| crystal | system | method | remark | result |
|---|---|---|---|---|
| Co substituting for Mo at the coincidence interface of tetragonal MoSi2(110) with Ti-terminated TiN(111) | one solute atom per 0.71 nm², matched at 4:9 surface cells, rotated by 0.1°, TiN strained by 0.9% and 0.6% | RPBE | not checked against measurements; an idealized interface, with no sites tried inside the TiN | segregation energy from a substitutional site in bulk MoSi2 (negative if bound) (most stable site) -1.78 eV |
| Co substituting for Si at the (211) twin boundary in C11b MoSi2 | segregation site: most open Si, boundary area per solute atom = 0.85 nm² | r2SCAN | not checked against measurements | segregation energy from a substitutional site in bulk MoSi2 (negative if bound) -1.32 eV |
| Ti replacing Mo at the coincidence heterointerface of the tetragonal polymorph of MoSi2, (110) face, and the Ta-terminated (0001) face of WC-prototype TaN | substitutional at the Mo site under greatest compression, 0.71 nm² per solute, 4:9 supercell matching, rotation 0.1°, in-plane strain in TaN of 2.8% and 2.5% | r2SCAN | not checked against measurements; an idealized interface, with no sites tried inside the TaN | segregation energy from a substitutional site in bulk MoSi2 (negative if bound) -0.28 eV |